We ran evGW0+BSE on LaBiAl2O6 [P-3m1] (fixed LaYAl2O6 cell) and found that its reflectivity at 589 nm is 13.34 % and its n(589 nm) is 2.151.
When Bi5SnS5 [C2/m] is calculated with PBEsol, the reflectivity at 589 nm is 60.38 %, the n(589 nm) is 3.660, the k at 589 nm is 3.903, the n(193 nm) is 1.116 and the k at 193 nm is 1.380.
We ran BEEF-vdW on alpha-WC and found that its reflectivity at 589 nm is 45.96 %, its n(589 nm) is 4.836, its k at 589 nm is 1.317, its n(193 nm) is 2.899 and its k at 193 nm is 2.052.
When tetragonal WO3 [P4/ncc] (+1.5% [001] uniaxial strain, lateral dimensions fixed) is calculated with PBEsol (remark: doubtful), the reflectivity at 589 nm is 28.41 % and the k at 589 nm is 0.809.
When Mg2InSbO6 [R3] (-2% [0001] uniaxial strain) is calculated with HSE06+BSE, the reflectivity at 589 nm is 11.04 % and the n(589 nm) is 1.995.
When In4Al2NAs5 [P3m1] (P = 4.5 GPa) is calculated with PBEsol, the reflectivity at 589 nm is 33.84 %, the n(589 nm) is 3.731, the k at 589 nm is 0.421, the n(193 nm) is 1.289 and the k at 193 nm is 2.422.
We ran r2SCAN on Ni2SnSb [P-6m2] (biaxially strained by +0.75% in the (11-20) plane) and found that its reflectivity at 589 nm is 53.26 %, its n(589 nm) is 2.611, its k at 589 nm is 3.050, its n(193 nm) is 1.102 and its k at 193 nm is 2.101.
When Ru4Pd4Ni [I4/mmm] (+3% uniaxial strain along [001]) is calculated with r2SCAN, the reflectivity at 589 nm is 76.86 %, the n(589 nm) is 2.649, the n(193 nm) is 0.746 and the k at 193 nm is 2.114.